Simulation summary

When CoMgGe in P4/nmm is calculated with DFT (r2SCAN), the mass density is 5.69 g cm⁻³, the decomposition energy ΔE_d (compound minus competing phases) is -1 meV/atom, the cohesive energy per atom is 3.65 eV atom⁻¹ and the density of states at the Fermi level is 0.41 per eV per atom.
We ran DFT (r2SCAN) on Ba3SiS5 in Pnma and found that its net magnetic moment μ is 0.0 Bohr magnetons per atom.
We ran a search for hops corrected in HSE06 (with a learned potential, which alone relaxed some or all structures) on MnTaO4 in P2/c (ion: O, by: vacancy, directions: 1) (remark: here with no correction for the supercell's size) and found that its V_O hopping barrier E_mig for the easiest percolating pathway at the HSE06 level is 1.10 eV.
When Al2InN3 in Cmc2_1 (start: r²SCAN) is calculated with G0W0@r2SCAN, the lowest direct QP gap from one-shot GW starting from r2SCAN is 3.96 eV and the ΔE_g (direct minus fundamental, G0W0 from r²SCAN) is 0.00 eV.
When the (11-20) V2Sr3O8 surface in R-3m is calculated with DFT (r2SCAN), the surface formation energy is 0.8 J/m^2.
When CeGa4 in Imma is calculated with DFT (r2SCAN), the net magnetic moment μ is 0.0 Bohr magnetons per atom.
We ran rev-vdW-DF2 on InAsTe3 in Cmc21 and found that its calculated offset of the lowest direct gap above the band gap E_g in a free-standing single layer is 0.23 eV, its monolayer ionization potential is 5.249 eV, its ΔE_vac across an isolated layer is 0.00 eV, its calculated band gap increase from bulk to freestanding monolayer is 0.22 eV and its 2D magnetization M_2D of a freestanding layer is 0 μB per nm².
We ran r2SCAN+rVV10 on NaSbTe2 in R-3m and found that its ΔE_f is -0.5 eV atom⁻¹.
We ran G0W0 with spin-orbit coupling on defect chalcopyrite Ga2ZnS4 and found that its calculated band-gap energy is 4.0 eV.
When Sm3SbO3 in C2/m is calculated with r2SCAN+rVV10, the ΔE_f is -3.1 eV atom⁻¹.
When the (110) Zn3Nb3N surface in Fd-3m is calculated with DFT (r2SCAN), the surface formation energy is 2.3 J/m^2.
We ran r2SCAN+rVV10 on W2N in P63/mmc and found that its bulk modulus B_0 is 382 GPa.